First-principles data

Compound	Symmetry	Case	Functional	Result
MgSe$_2$Zn	Cm, No. 8	-	PBEsol	formation energy per atom -0.92 eV/atom
RuO4	C2/c	-0.75% biaxial strain in the (100) plane	LDA	effective mass of electrons 2.47 m0
K$_2$MoSe$_6$Zr	P4/mmm, No. 123	at 6 GPa	PBE+U	calculated E$_g$ 0.00 eV
SSn	-	2D slab, on the lattice of SnSe	HSE06	EA 3.21 eV